| crystal | system | functional | remark | calculated mean energy of the second-lowest Pb p level in the gap (above the valence band edge) [eV] | calculated bottom of the second-lowest Pb p level in the gap (above the valence band edge) [eV] | calculated top of the second-lowest Pb p level in the gap (above the valence band edge) [eV] | filling of the second-lowest Pb p level in the gap [%] | share on Pb of the second-lowest Pb p level in the gap [%] |
|---|---|---|---|---|---|---|---|---|
| Pb-doped 3C-SiC (F-43m, 7.6×10²⁰ cm⁻³, 1.56% of C sites substituted) | periodic array of neutral dopants, at the undoped r2SCAN lattice, no spin-orbit coupling | HSE06 on r2SCAN geometries | not checked against measurements | 1.28 | 1.18 | 1.42 | 100 | 31 |